Computed values

crystal & case & method & isotropic ¹⁴N hyperfine coupling a [MHz] & axial ¹⁴N hyperfine coupling b (A∥ = a + 2b) [MHz] & quadrupole coupling eQVzz/h of ¹⁴N [MHz] & net spin on the atom (in its Voronoi cell) [electrons] \\
\hline
2H-aluminium nitride & yttrium–boron complex ($\mathrm{Y_{Al}}$–$\mathrm{B_{Al}}$), charge +1, spin 1/2, about Cs symmetry, nucleus: N with 1 B at 1.46 Å, 2 Al at 1.91 to 1.92 Å and 1 Y at 2.22 Å, 3.31 Å from the atom with the most spin & DD-PBE0 on HSE06 geometries & 0.90 & 1.17 & 1.07 & 0.019 \\